Calculated properties

reaction W(C6H6)2* → W(cyclo[CCHCHCHCHCH])(C6H6)* + H* on W(110) | harmonic transition-state theory on rev-vdW-DF2 (remark: this method missed its lab check on barriers; an adsorbate's ring lies on the surface, and has nearly left its metal) | log10 of the reverse reaction rate per site in s⁻¹ at unit coverages and 300 °C -32.0
gallium nitride, aluminum–lithium defect pair (Al_Ga–Li_Ga), net spin 1 μB at charge -1 and 0 μB at charge -2 | hybrid DFT (HSE06) (remark: such values missed their lab check) | energy released on relaxing charge state -1 from the equilibrium geometry of charge state -2 to its own 0.59 eV | Huang–Rhys factor in charge state -1, starting from the geometry of charge state -2 14 | effective phonon energy at charge -1, -1/-2 configuration coordinate 36 meV | energy released on relaxing charge state -2 from the equilibrium geometry of charge state -1 to its own 0.80 eV | Huang–Rhys factor in charge state -2, starting from the geometry of charge state -1 16 | effective phonon energy at charge -2, -1/-2 configuration coordinate 45 meV
(101) surface of α-cristobalite SiO₂ with 4.9 Q³ silanols per nm², reaction Si-O-H* + ZrCl4 → Si-O-ZrCl3* + HCl (next cycle's ligand exchange; following O-H* + SiCl4 → O-SiCl3* + HCl and then O-SiCl3* + H2O → O-SiCl2(OH)* + HCl and then O-SiCl2(OH)* + H2O → O-SiCl(OH)2* + HCl and then O-SiCl(OH)2* + H2O → O-Si(OH)3* + HCl; the grafted Si is bonded to one O of the surface), 1.63 nm² cell | HSE06-D3(BJ)//r2SCAN+rVV10 with a ωB97M-V cluster correction (remark: r2SCAN+rVV10 missed its lab check on barriers) | energy barrier relative to the adsorbed reactants 0.97 eV | transition-state energy relative to the separated reactants -0.69 eV | backward activation energy from the adsorbed product complex 0.38 eV | overall energy barrier including desorption (largest rise from any state to a subsequent one) 0.97 eV
antimony telluride, Te primary knock-on atom (PKA), tetradymite structure, bonded to 3 Sb, 140-atom cell at 0 K, at r2SCAN+rVV10's lattice, kicked about 3° off [0001], 53° from pointing at a bonded neighbour, on a line that passes 2.3 Å from the Te atom 3.8 Å ahead, one trajectory after a recoil of 11.9 eV | r2SCAN molecular dynamics | PKA kinetic energy at t = 7.85 fs 11.61 eV | PKA kinetic energy at t = 10.54 fs 11.37 eV | PKA kinetic energy at t = 16 fs 10.69 eV | PKA kinetic energy at t = 24.58 fs 9.32 eV | PKA kinetic energy at t = 37.08 fs 7.46 eV | PKA kinetic energy at t = 54.73 fs 5.78 eV
the product complex of the gas-phase protolysis Pt(MeCp)(CH3)3 + CH3C(O)OH → Pt(CH3C(O)O)(CH3)3 + MeCpH, singlet; MeCpH: 1-methylcyclopentadiene | PW6B95-D3(BJ)//ωB97X-D3(BJ) (remark: not checked against measurements) | ΔH(298 K) relative to separated reactants -21.6 kJ/mol
Zn diffusion along the coincidence-site-lattice interface between Cu(111) and Ti(0001), matched at 4:3 surface cells, rotated by 30°, Ti strained by -0.6% and -0.6% | DFT (r2SCAN) (remark: this method missed its lab check; an idealized interface; may depend on the cell's width) | activation energy in the easiest direction minus the bulk value -0.48 eV | ΔQ + E_seg for the direction of lowest activation energy, with ΔQ = Q_gb − Q_bulk -0.49 eV
In-Zn-O in the amorphous phase (In:Zn at. ratio 1:2), O atom (bonded to 2 In and 2 Zn; 3.47 Å from the defect) at an O vacancy holding one H (charge +1; as H on metal; the missing O was bonded to 1 In and 3 Zn; nearest metals Zn at 1.9 Å, Zn at 1.9 Å, In at 2.4 Å, Zn at 2.8 Å and In at 3.0 Å) | DFT (r2SCAN) (remark: not checked against measurements; a learned potential made the glass; includes a lasting rearrangement of the glass; without the cell's charged background, about 0.2 eV higher per unit of positive charge; with the core hole its sign may differ) | initial-state O 1s binding energy relative to the average for oxygen in the defect-free film 0.01 eV | initial-state O 1s core-level binding energy shift relative to the same atom in the defect-free structure -0.04 eV
amorphous multicomponent oxide with In, Ga and Zn cations in a mole ratio of 3:1:1, In atom (neighbours O at 2.10, 2.12, 2.22, 2.29 and 2.33 Å; H at 1.90 Å; nearest metal In at 3.25 Å; 1.9 Å from the defect) at interstitial H (charge -1; as H on metal; nearest metals In at 1.9 Å, In at 2.0 Å, Zn at 2.7 Å, Ga at 2.9 Å and In at 3.4 Å) | LAK ΔSCF on r2SCAN geometries (remark: not checked against measurements; a learned potential made the glass; usually not the lowest form at this charge; without the cell's charged background, about 0.2 eV higher per unit of positive charge) | ΔE_B(In 3d) with respect to the pristine-film In average -0.31 eV
cubic IrAl [Pm3̄m], iodine interstitial, under 1 bar each of HI and H2, if no compound forms | PBEsol on rescaled r2SCAN geometries (remark: not checked against measurements; the real crystal is probably full of vacancies, unlike this ideal one; the small cell strains the interstitial, raising its energy) | log10 of the iodine solubility (atoms per host atom) at 100 °C -183.5 | log10 of the iodine solubility (atoms per host atom) at 400 °C -104.0 | log10 of the iodine solubility (atoms per host atom) at 800 °C -67.0
H-passivated Si(100)-2×1 surface made up of H–Si–Si–H dimers, band of the skeletal bend at CH bonded to two C and Hf (the 2nd highest in wavenumber of 3 such; 2 modes per cell) at the reacting site after the step Si-H* + Hf(MeCp)2Me(OMe) → Si-Hf(MeCp)2(OMe)* + CH4, 1.2 nm² cell | r2SCAN+rVV10 (remark: the product may have lower forms) | weight of the assigned motion in the band 65 %
a-Si₂N₂O carrying 1.7 NH₂, 3.4 OH and 3.4 NH groups per square nanometre, In atom (bonded to 3 C, and to O of the surface) of intact adsorbed InMe3, coverage 0.85 per nm² | HSE06 ΔSCF on r2SCAN+rVV10 geometries (remark: its lab check passed, but had no case like this; one small patch, and a learned potential made the glass; the surface is metastable, as it has a lower form; its calibration, in a metal, may not carry over) | In 3d5/2 binding energy (referenced to the vacuum level of the adsorbate-free surface, calibrated to one measured line) 448.85 eV
HfO₂ in the antipolar Pbca structure, dual-substituted on the cation sublattice with 6.25% Y and 6.25% Nb, clamped to the polar phase's (001) plane at 0% biaxial strain, in its own lowest orientation, one quasi-random Hf28Y2Nb2O64 cell | DFT (r2SCAN) (remark: not checked against measurements) | relative energy with respect to the ferroelectric Pca2_1 film -11.9 meV per formula unit
amorphous multicomponent oxide with In, Ga and Zn cations in a mole ratio of 4:2:3, Zn atom (neighbours O at 1.92, 2.01 and 2.14 Å; nearest metal Zn at 2.68 Å; 3.04 Å from the defect) with the most spin in its sphere at an O vacancy holding one H (charge 0; as H on metal; the missing O was bonded to 3 In; nearest metals In at 2.0 Å, In at 2.0 Å, In at 2.3 Å, Zn at 2.8 Å and Zn at 3.0 Å) | DFT (r2SCAN) (remark: not checked against measurements; a learned potential made the glass; it may ionize in a larger cell; the isotropic part lacks core polarization; this form is never the stable one in HSE06) | isotropic part of the ⁶⁷Zn hyperfine interaction 532 MHz | smallest-magnitude principal value of the ⁶⁷Zn hyperfine tensor 521 MHz | ⁶⁷Zn hyperfine principal value (intermediate in magnitude) 522 MHz | ⁶⁷Zn hyperfine principal value (largest in magnitude) 552 MHz
β-Ga2O3 [C2/m], C on O's site next to S on O's site, charge +1, spin 1/2, on the O site with 3 Ga at a mean 1.91 Å and the O site with 3 Ga at a mean 1.91 Å, about C1 symmetry, nucleus: Ga with 5 O at 1.92 to 2.03 Å, 4.29 Å from the atom with the most spin | hybrid DFT (HSE06) (remark: this charge is never the stable one; the isotropic part lacks core polarization) | ⁶⁹Ga A-tensor eigenvalue of least magnitude 18.9 MHz | ⁶⁹Ga principal hyperfine coupling constant (second largest in magnitude) 19.0 MHz | largest-magnitude principal value of the ⁶⁹Ga hyperfine tensor 28.8 MHz
amorphous In-Ga-Zn oxide (In:Ga:Zn = 3:2:1), O atom (bonded to 1 In, 1 Ga and 2 Zn; to 1 In, 1 Ga and 1 Zn without the defect; 3.03 Å from the defect) at interstitial H (charge +1; as a hydroxyl; nearest metals Zn at 2.3 Å, Ga at 2.4 Å, In at 2.6 Å, Ga at 3.0 Å and In at 3.0 Å) | DFT (r2SCAN) (remark: not checked against measurements; a learned potential made the glass; without the cell's charged background, about 0.2 eV higher per unit of positive charge; with the core hole its sign may differ) | initial-state O 1s binding energy relative to the average for oxygen in the defect-free film 0.05 eV | initial-state O 1s core-level binding energy shift relative to the same atom in the defect-free structure 0.12 eV
amorphous In-Zn oxide (In:Zn = 1:3), O atom (bonded to 3 In and 1 Zn; 3.85 Å from the defect) at interstitial H (charge +1; as a hydroxyl; nearest metals Zn at 2.4 Å, In at 2.5 Å, Zn at 2.5 Å, In at 2.6 Å and Zn at 3.0 Å) | DFT (r2SCAN) (remark: such values missed their lab check; a learned potential made the glass; the sign means little, as η is near 1) | ¹⁷O QCC (C_Q) -1.80 MHz | electric field gradient asymmetry parameter 0.94